Simulation summary

Crystal & Symmetry & Case & Theory & Remark & Result \\
\hline
α-GaN & - & Ca$_{Ga}$-Cd$_{Ga}$ associate, charge -1, spin 1/2, about Cs symmetry, nucleus: N with 2 Ga at 1.90 Å, 1 Cd at 2.18 Å and 1 Ca at 2.24 Å, with the most spin & r²SCAN on HSE06 geometries & in a test radical the isotropic part was over 25% off the all-electron value & isotropic ¹⁴N hfcc 43.4 MHz; dipolar hyperfine coupling T of ¹⁴N (A∥ = A$_{iso}$ + 2T) 31.5 MHz \\
Na/Y co-doped zinc-blende ZnO (4.17% Na and 4.17% Y, as fractions of cation sites) & - & 0 GPa, Zn$_{44}$Na$_2$Y$_2$O$_{48}$ quasirandom supercell, single configuration & r²SCAN+rVV10 & - & average AIM (Bader) charge of Zn 1.27 e; average AIM (Bader) charge of Y 2.14 e; average AIM (Bader) charge of Na 0.85 e; average AIM (Bader) charge of O -1.29 e \\
antipolar orthorhombic (Pbca) HfO2 with Si on 6.25% of the cation sites and Ti on 6.25% of the cation sites & - & stress-free, one quasi-random Hf28Si2Ti2O64 cell & r²SCAN+rVV10 & not checked against measurements & shortest axis of the pseudocubic unit cell 4.948 Å; intermediate edge length of the pseudocubic cell 5.036 Å; maximum pseudocubic lattice parameter 5.168 Å \\
P diffusion along the coincidence interface between Cu (111) and the Ta-terminated (0001) face of WC-type TaN & - & 4:3 supercell match, relative rotation 30°, with the strain (-0.6% and -0.6%) applied to TaN & r²SCAN & this method missed its lab check; an idealized interface; may depend on the cell's width & phosphorus interstitial or interstitialcy migration barrier in the [$\bar{1}$01] direction 1.12 eV; phosphorus interstitial or interstitialcy migration barrier in the [1$\bar{2}$1] direction 1.12 eV \\
wurtzite ZnS with Ca on 8.33% of the cation sites & - & stress-free, one quasi-random Zn44Ca4S48 cell & r²SCAN+rVV10 & - & crystal volume per cation-sublattice site 40.23 Å3; unit-cell c/a ratio 1.621; mean wurtzite u value 0.3775 \\
a-In–Ga–Zn–O with cation ratio In:Ga:Zn = 10:1:1 & - & In atom (bonded to 6 O at 2.02 to 2.36 Å), quenched structure 5, no defects & r²SCAN & such values missed their lab check, which had only other elements; a learned potential made the glass & ¹¹⁵In quadrupolar coupling constant C_Q -312 MHz; quadrupole asymmetry parameter η 0.32 \\
cleavage of SiH$_3$Cl* into SiH$_3$* + Cl* on a Mo$_3$Si(110) slab terminated by Si and pre-covered by 3.7 N(CH$_3$)$_2$ per nm² & - & surface cell area 1.35 nm² & rev-vdW-DF2 & this method missed its lab check on clean surfaces' barriers; an adsorbed state may be short-lived; the layer rearranges into a higher form than its reference, and a lower one may exist; the search may have missed a lower arrangement of the layer & forward barrier E$_a$,fwd, referenced to the adsorbed reactant 0.42 eV \\
InN(000$\bar{1}$) with H background coverage around the reaction site & - & reaction CH3* + H* → CH4(g) (recombinative desorption) at two neighbouring top atoms (N-CH3 and N-H), 0.75 ML H coverage, 1.30 nm² surface cell & r²SCAN+rVV10 & - & difference in zero-point energy between the separated products and the reactant state (products minus reactant) -0.16 eV \\
monoclinic HfO2 & P21/c & vacancy of O next to interstitial H, on the O site with 3 Hf neighbours at a mean 2.08 Å, net spin 0 μB at charge +3 and 1 μB at charge +2 & r²SCAN & one charge is never the lowest (negative U); the pair isn't bound at some charges; the host also self-traps holes; such values missed their lab check & FWHM at 0 K of the luminescence from hole capture by a centre of charge +2 0.50 eV \\
a Si dangling bond (backed by two N and one O) with added Cl near the interface of Si2N2O on Si(001) & - & 3.5 Å into the amorphous Si2N2O from interface 1 & HSE & one site in one model; shallow levels aren't counted; a lower structure may be missing & single stable charge state over the full range of E$_F$ in the Si gap 0.00 e \\
O absorbed interstitially below the ferromagnetic Ni(111) surface & - & O adlayer at 4.2 at./nm² (2 at./cell), most weakly held atom buried at its energetically preferred site 2.15–4.3 Å down, rest of the layer still on the surface & BEEF-vdW on rescaled rev-vdW-DF2 geometries & the same calculation in rev-vdW-DF2 missed its lab check on pure metals & energy relative to the adsorbed state O* 2.65 eV \\
Si(100)-(2×1), with one H on each dimer atom & - & band of the symmetric C-H stretch of CH3 bonded to C (6 modes per cell) at the reacting site after the step Si-H* + Mo(NtBu)2(NMe2)2 → Si-Mo(NtBu)2(NMe2)* + HNMe2, 1.2 nm² cell & GGA-PBEsol & the product may have lower forms & harmonic vibrational frequency (intensity-weighted average) 2948 cm⁻¹ \\
reaction Rh(CH$_2$CHCH$_2$)(CO)$_2$* + H* → Rh(CO)$_2$* + CH$_3$CHCH$_2$* on the Rh(100) surface & - & - & harmonic transition-state theory on optB88-vdW//rev-vdW-DF2 & the same calculation in rev-vdW-DF2 missed its lab check on barriers; the saddle is only one stage's, and another may be higher; DFT didn't follow the whole path & log10(k$_f$/s⁻¹) at 200 °C, per site at unit coverages 5.5; log10(k$_f$/s⁻¹) at 300 °C, per site at unit coverages 6.9; log10(k$_f$/s⁻¹) at 400 °C, per site at unit coverages 7.9; log10 of the reverse rate coefficient in s⁻¹ per surface site at 300 °C, for unit coverages of the reacting species 6.1 \\
alpha-Al$_2$O$_3$ & R$\bar{3}$c, No. 167 & Ir$_{Al}$, charge +1, spin 1/2, about C3 symmetry, nucleus: Ir with 6 O at 1.97 to 1.99 Å, part of the defect and with the most spin & r²SCAN on HSE06 geometries & transition-metal guests' couplings missed their lab check; the orbital term is left out, and may be large; the isotropic part lacks core polarization; in a test radical the isotropic part was over 25% off the all-electron value & anisotropic ¹⁹³Ir hyperfine constant b (A∥ = a + 2b) 18.7 MHz \\
Ni substituting for Co at the coincidence interface of Si-terminated CoSi2(111) with β-Si3N4(0001) & - & one solute atom per 0.49 nm², matched at 4:1 surface cells, rotated by 0°, Si3N4 strained by -1.2% and -1.2% & GGA-PBEsol & the same calculation in r2SCAN missed its lab check; an idealized interface, with no sites tried inside the Si3N4; depends on the coverage, as the cell is narrow; the fracture surfaces are metastable & ΔW$_{sep}$ per solute atom (Rice-Wang), solute on the CoSi$_2$ fracture surface, negative for embrittlement -0.03 eV \\
clean AlAs(110) & - & neutral P atom on As's site, 1.36 nm² cell & HSE06-D3(BJ)//r²SCAN+rVV10 & r2SCAN+rVV10 missed its lab check & total-energy difference E$_{surface}$ layer − E$_{6th}$ layer 0.15 eV; E$_{seg}$ (layer 6 → layer 2), negative if favorable -0.01 eV; E$_{seg}$ (layer 6 → layer 3), negative if favorable 0.03 eV; E$_{seg}$(6→4), negative = favourable 0.00 eV \\
intragranular diffusion of Zn in bulk Ru & - & - & GGA-PBEsol & the same calculation in r2SCAN missed its lab check & E$_m$ of the Zn–vacancy complex on Ru sites 2.23 eV \\
one Re atom on free-standing monolayer GaS with one S vacancy in the upper face & - & where it lands from above & r²SCAN+rVV10 & - & Re Bader charge -0.04 e; Hirshfeld spin moment of Re 2.85 μ_B; total spin magnetic moment 3 μ_B; nearest-neighbour Re–Ga distance 2.50 Å \\
hexagonal La2O3 & P-3m1 & F on O's site next to Ge on La's site, charge +1, spin 1/2, on the O site with 6 La at a mean 2.73 Å, about Cs symmetry, nucleus: La with 7 O at 2.36 to 2.78 Å, 3.92 Å from the atom with the most spin, mean of 2 alike & PBEsol on HSE06 geometries & this charge is never the stable one & spin density integrated over the atom's Voronoi cell 0.007 electrons \\
low-cristobalite SiO$_2$(101) (NH$_2$ coverage: 4.9 nm⁻²) & - & band of the Si-N stretch of NH bonded to Hf and Si (one mode per cell) at the reacting site after the step N-H* + Hf(NEtMe)4 → N-Hf(NEtMe)3* + HNEtMe, cell area 1.6 nm² & r²SCAN+rVV10 & not checked against measurements; one of several forms of this termination; the product may have lower forms & IR band intensity per simulation cell (electric field along the surface normal) 160 km/mol \\
Os & P6$_3$/mmc, No. 194 & Sn$_{Os}$ & r²SCAN & not checked against measurements & solution energy of Sn relative to bulk Sn 1.89 eV \\
baddeleyite (ZrO$_2$) & - & Ga$_{Zr}$-Ge$_{Zr}$ associate, energetically preferred configuration in each charge state & HSE & its two charges lie on unlike sites or axes; not checked against measurements & (-1/-3) charge transition level above the VBM at -1.5% hydrostatic volume change 4.104 eV; (-1/-3) charge transition level above the VBM at +1.5% hydrostatic volume change 3.883 eV; Fermi level above E$_V$ at which the stable charge state changes between -1 and -3, with -2% biaxial strain in the (001) plane 4.395 eV; Fermi level above E$_V$ at which the stable charge state changes between -1 and -3, with +2% biaxial strain in the (001) plane 3.677 eV; Fermi level above E$_V$ at which the stable charge state changes between -1 and -3, at -1% strain under uniaxial stress along [100] 4.057 eV; Fermi level above E$_V$ at which the stable charge state changes between -1 and -3, at +1% strain under uniaxial stress along [100] 3.908 eV \\
the reaction CH3CH2I* → CH2CH2I* + H* on Ir(111) precovered with 1.9 (Cp) per nm² & - & 1.61 nm² cell & rev-vdW-DF2 & this method missed its lab check on clean surfaces' barriers; the layer has a lower arrangement that the search missed; any barrier to entering the layer is left out; further bonds break past the saddle & transition-state level on the energy profile, with the gas-phase reactant as zero -0.66 eV \\
the gas-phase ligand exchange Rh(C2H4)2(acac) + AlCl3 → Rh(C2H4)2Cl + Al(acac)Cl2 & - & acac: acetylacetonate & PW6B95-D3(BJ)//ωB97X-D3(BJ) & not checked against measurements & relative enthalpy ΔH of the singlet TS in step 1 of 2 at 298 K (separated reactants as zero) -35.9 kJ/mol \\
Al1 Ni1 & Pm$\bar{3}$m, No. 221 & H-O pair, with H interstitial and O substituting off-center for Ni,, CsCl prototype, 108 atoms in the defect-free supercell & PBEsol on rescaled r²SCAN geometries & not checked against measurements; the lone H has another site of nearly the same energy; may include binding to the vacancy beside O; only an order of magnitude, with no vibrational entropy & common logarithm of the equilibrium pair formation constant at 100 °C (pairs over the product of unbound solutes, each normalised per host atom, at infinite dilution) 4.7; common logarithm of the equilibrium pair formation constant at 400 °C (pairs over the product of unbound solutes, each normalised per host atom, at infinite dilution) 2.6 \\
LaCl$_3$ bulk & P63/m & etch reaction LaCl3(s) + 3 NH3(g) → La(NH2)3(g) + 3 HCl(g) & r²SCAN+rVV10 & - & overall reaction energy, normalized per atom removed 8.12 eV \\
unpassivated β-Ga$_2$O$_3$ (010) surface & - & etch step *Ga + *OH + HF(g) → *Ga-F + H2O(g) (HF turning OH into H2O; once the site has reacted with 1 HF), 1.37 nm² surface cell & r²SCAN+rVV10 & the surface is metastable, as it has a lower form & Ga-F distance at the transition state (a bond that the reaction forms) 2.08 Å; O-H distance at the transition state (a bond that the reaction forms) 1.44 Å; fluorine–hydrogen separation in the transition state for the bond that breaks 1.01 Å; O-Ga bond length at the saddle point, shorter of two broken bonds 1.93 Å; O-Ga distance at the TS (longer of the two bonds cleaved) 2.24 Å \\
layered hexagonal AlN co-doped with 2.08 cat% Li and 4.17 cat% Hf, held flat & - & 0 GPa, Al$_{45}$Hf$_2$LiN$_{48}$ quasirandom supercell, single configuration & r²SCAN+rVV10 & - & effective coordination number of aluminum 4.6; mean bond distance of Al to its bonded neighbours 1.947 Å; effective coordination number of hafnium 4.9; mean bond distance of Hf to its bonded neighbours 2.066 Å; effective coordination number of lithium 4.8; mean bond distance of Li to its bonded neighbours 2.076 Å \\
gas-phase ion-pair formation e⁻ + Zr(vinyl)(NMe2)3 → Zr(NMe2)3⁺ + C2H3⁻ + e⁻ & - & - & PBE0-D3(BJ)//ωB97X-D3(BJ) & not checked against measurements & 0 K thermochemical limit for the reaction 8.07 eV \\
β-SiC & - & Au$_{Si}$, 3C polytype, charge -2, spin 1/2, about Cs symmetry, nucleus: C with 4 Si at 1.87 to 1.91 Å, 2.92 Å from the atom with the most spin, mean of 2 alike & r²SCAN on HSE06 geometries & - & spin density integrated over the atom's Voronoi cell 0.030 electrons \\
Si$_{0.5}$Ge$_{0.5}$(100) 2×1 with a single H bonded to each dimer atom & - & etch step (*Si)2(*SiH)GeF + HF(g) → (*Si)2GeF2 + *SiH2 (HF breaking the Ge-Si dimer bond), 1.22 nm² cell, Ge site starting with one 1.76 Å bond to F and 2.40, 2.41 and 2.45 Å bonds to Si & HSE06-D3(BJ)//r²SCAN+rVV10 & r2SCAN+rVV10 missed its lab check on barriers; one random arrangement of the alloy & activation barrier relative to the adsorbed state 1.70 eV \\
clean cobalt (0001) surface & - & reaction AlMe2* → AlMe* + Me* (further dissociation; following AlMe3 → AlMe2* + Me*; the grafted Al is bonded to three Co of the surface), 0.84 nm² surface cell & r²SCAN+rVV10 & - & R(Al-C) in the transition-state geometry, bond broken 2.21 Å; ν$_i$(TS), lower bound 87 cm⁻¹ \\